With r2SCAN on HSE06 geometries, we obtain for a vacancy of N in BN (F-43m) (charge +2, spin 1/2, about Td symmetry, nucleus: B with 4 N at 1.54 to 1.61 Å, 2.39 Å from the atom with the most spin, mean of 12 alike) (remark: in a test radical the isotropic part was over 25% off the all-electron value) an isotropic hyperfine parameter a for ¹¹B of 4.21 MHz and a ¹¹B anisotropic hyperfine constant b (A∥ = a + 2b) of 0.76 MHz.